formula & symmetry & theory & remark & energy of mixing from KVCl6 and RbVCl6 in the F-43m structure [meV/atom] \\
\hline
orthorhombic Rb$_{2}$KV$_{3}$Cl$_{18}$ & No. 44 & WC & doubtful: it includes the strain energy of another functional's geometry & 0.020 \\